Formula; Symmetry; System; Functional; Result
thorium tungsten boride ThWB4; Cmmm; La_Th defect, 1/4 substitution; r²SCAN; "a 7.531 angstrom; cell length b 9.682 angstrom; c lattice constant 3.757 angstrom; avg. dopant–NN distance (18 neighbors) 2.927 angstrom; atomic volume change ΔΩ/Ω_0 0.404 %"
MoSiC2; R3m; Ta_Mo defect, Ta doping level: 14.3%; GGA-PBE; "a 3.131 angstrom; c lattice constant 16.72 angstrom; avg. dopant–NN distance (4 neighbors) 2.119 angstrom; atomic volume change ΔΩ/Ω_0 0.764 %"